DFT results

Q: What does HSE06 give for Sr2GaNbO6 (I4/m)?
A: The formation energy is -2.84 eV per atom.

Task: estimate the MACE-MPA-0 (machine-learned potential) result for KGaGeO4 (I-4, no. 82) (ordered I-4 structure with 33% unlike-atom pairs).
Answer: formation energy -1.92 eV per atom

Task: estimate the AK13 result for Ag3InP2O8 (C2/m) (+3% biaxial strain in the (001) plane).
Answer: hole mass (harmonic mean over directions) 2.545 m_e

Task: estimate the PET-OMat-S (machine-learned potential) result for Ta4AlW5 (P4/mmm, no. 123).
Answer: shear modulus (Hill average) 71.10 GPa, Young's modulus (Hill average) 193.2 GPa, elastic constant C11 309.6 GPa, elastic constant C12 181.4 GPa, elastic constant C13 176.7 GPa and elastic constant C33 360.3 GPa

Q: What does HISS give for In4GaPSb4 (R3m, no. 160)?
A: The density of states within about 0.2 eV of the Fermi level is 0.035 states/eV per atom.

Q: What does PBEsol give for 33R-carborundum (biaxial ε_∥ = +2.4%, (10-10) plane)?
A: The hole mass (harmonic mean over directions) is 0.638 m_e, the energy relative to the unstrained cell is 19.41 meV/atom and the mean in-plane stress, positive in tension is 12.12 GPa.
As measured, unstrained SiC (4H, P63mc) has a hole mass of 1 m_e (300 K).

Task: estimate the vdW-DF-C09 result for Pb2CdO3 (I4/mmm, no. 139).
Answer: electron effective mass 0.37 electron masses

Q: What does PBEsol+DMFT give for CuGeF6 (R-3) (on the lattice of CuSiF6)?
A: The largest lasting moment of a d shell in the paramagnet is 0.958 μB and the largest instantaneous moment of a d shell is 0.981 μB.

Task: estimate the r2SCAN result for CoAg6Al (P4/mmm, no. 123) (biaxial ε_∥ = +2.25%, (001) plane).
Answer: density of states within about 0.4 eV of the Fermi level 0.335 states/eV per atom and largest spin moment on one atom 1.992 μB

Q: What does r2SCAN give for UB2C (R-3m, no. 166) (remark: doubtful)?
A: The formation energy is -0.51 eV per atom.

Q: What does r2SCAN give for La3Ru2Ge3 (C2/m, no. 12) (biaxial ε_∥ = -1%, (010) plane)?
A: The density of states within about 0.2 eV of the Fermi level is 0.484 states/eV per atom, the energy relative to the unstrained cell is 2.013 meV/atom and the mean in-plane stress, positive in tension is -1.397 GPa.

Q: What does r2SCAN give for TiNi2Si6 (P-3m1, no. 164) (biaxial ε_∥ = -1%, (0001) plane)?
A: The lattice constant a is 3.658 Å, the lattice constant c is 10.76 Å, the density is 4.444 g/cm³, the mean distance to the nearest neighbour is 2.336 Å, the shortest distance from Ti to its first shell of neighbours is 2.587 Å and the longest distance from Ti to its first shell of neighbours is 2.742 Å.

Q: What does MACE-MPA-0 (machine-learned potential) give for Ti5WCu4 (P4/mmm, no. 123) (remark: without LO-TO splitting)?
A: The highest zone-center phonon is 226 cm⁻¹.

Task: estimate the PBEsol result for Pd2NiSi2 (P3m1).
Answer: formation energy -0.16 eV per atom

Task: estimate the HSE06 result for BAl2P2As (P3m1, no. 156).
Answer: volume 18.2 Å³ per atom

Task: estimate the MACE-MPA-0 (machine-learned potential) result for MnFe2Pd2Ni7 (Pmm2, no. 25).
Answer: bulk modulus 185 GPa